## (2×1)-reconstructed Si0.5Ge0.5(100) surface with every dimer atom capped by a single Cl, one impact of a neutral 15 eV Ar atom, normal incidence, aimed 0.1 Å from the highest Si atom, on a line passing 0.64 Å from an Cl 1.9 Å above the top and 0.10 Å from an Si at the top, slab at 0 K, depths below the host's highest atom, negative above it
r2SCAN molecular dynamics results
remark: one trajectory, not a mean
ΔPE at 1.3 fs: -0.01 eV
ΔPE at 8.9 fs: 0.06 eV
ΔPE at 16.6 fs: 0.92 eV
ΔPE at 25 fs: 5.29 eV
ΔPE at 29.2 fs: 7.25 eV
ΔPE at 40.7 fs: 3.31 eV

## α-cristobalite SiO2(101) with 4.9 Si–H groups/nm², one impact of a neutral 25 eV Ar atom, θ = 0° from the surface normal, impact parameter b = 0.66 Å (H, height 0.8 Å) and 1.16 Å (Si, depth 0.5 Å), T_slab = 0 K, depth = 0 at the topmost host atom, negative above
r2SCAN molecular dynamics results
remark: the total energy wasn't well conserved; one trajectory, not a mean
ΔPE at 41.8 fs: 13.52 eV
ΔPE at 42.9 fs: 14.32 eV
ΔPE at 94.3 fs: 16.32 eV
ΔPE at 115.3 fs: 17.52 eV
ΔPE at 136.3 fs: 15.37 eV
ΔPE at 178.3 fs: 15.51 eV

## clean Al(110) surface after addition of 4.4 Cl/nm², recoil ejection of AlCl from the surface, kick along the outward normal to the group fragment of 1 Al and 1 Cl as a whole with ligands that it shared with its neighbours, which has 7 Al-Al, 1 Al-Cl and 1 Cl-Al bonds to the surface and whose Al lies 2.12 Å below the highest atom, 0.90 nm² cell at 0 K, one trajectory after a recoil of 3.208 eV
r2SCAN molecular dynamics results
ΔPE at 186.82 fs: 2.29 eV
ΔPE at 241.36 fs: 2.57 eV

## initially bare Si(100), with buckled dimers (p(2×2)), then modified (added Br: 6.8 per nm²), recoil ejection of SiBr from the surface, kick along the outward normal to the group SiBr as a whole, which has 3 Si-Si bonds to the surface and whose Si lies 2.10 Å below the highest atom, 1.18 nm² cell at 0 K, one trajectory after a recoil of 16.57 eV
r2SCAN molecular dynamics results
ΔPE at 81.56 fs: 8.53 eV
ΔPE at 95.44 fs: 9.16 eV
ΔPE at 107.73 fs: 9.35 eV
ΔPE at 122.6 fs: 9.19 eV

## rearranged form of amorphous Al2O3 with F, one impact of a neutral 35 eV Ar atom, incident along the normal, aimed at a point 0.1 Å from the highest atom, which is F, on a line that passes 0.07 Å from F 1.3 Å above the top and 0.98 Å from Al at the top, slab at 0 K, depths below the host's highest atom, negative above it
r2SCAN molecular dynamics results
remark: one trajectory, not a mean; a learned potential made the glass
ΔPE at 291.7 fs: 13.85 eV
ΔPE at 333.7 fs: 11.74 eV

## initially bare Cu(110), then modified (added N: 5.6 per nm²), recoil ejection of N from the surface, kick along the outward normal to the N atom, which has 4 N-Cu bonds to the surface and is outermost, 0.72 nm² cell at 0 K, one trajectory after a recoil of 5.747 eV
r2SCAN molecular dynamics results
ΔPE at 6.21 fs: 0.91 eV
ΔPE at 13.36 fs: 2.49 eV
ΔPE at 21 fs: 3.77 eV
ΔPE at 34.05 fs: 4.50 eV
ΔPE at 50.71 fs: 4.95 eV
ΔPE at 73.17 fs: 5.39 eV

## bare monoclinic HfO2(-111) slab, one impact of a neutral 25 eV Kr atom, along the surface normal, aiming point 0.1 Å from the uppermost Hf atom, trajectory missing O at the top by 1.69 Å and Hf 0.9 Å below the top by 0.10 Å, 0 K slab, depth d > 0 below the host's highest atom, d < 0 above it
r2SCAN molecular dynamics results
remark: the total energy wasn't well conserved; one trajectory, not a mean
ΔPE at 1.3 fs: -0.03 eV
ΔPE at 9.8 fs: -0.05 eV
ΔPE at 18.4 fs: 0.04 eV
ΔPE at 27 fs: 0.93 eV
ΔPE at 35.7 fs: 6.83 eV
ΔPE at 43.3 fs: 18.14 eV

## uncovered amorphous InGaZnO4 surface, one impact of a neutral 25 eV Cl atom, perpendicular impact on a slab at 0 K, lateral offsets of 0.86 Å from O lying 2.0 Å below the uppermost host atom and 1.02 Å from Zn lying 2.0 Å below it, depth negative above that atom
r2SCAN molecular dynamics results
remark: one trajectory, not a mean; a learned potential made the glass
ΔPE at 32.7 fs: 6.73 eV
ΔPE at 49.4 fs: 6.12 eV
ΔPE at 101.9 fs: 13.83 eV
ΔPE at 143.1 fs: 14.23 eV
ΔPE at 185.1 fs: 14.54 eV
ΔPE at 269.7 fs: 12.36 eV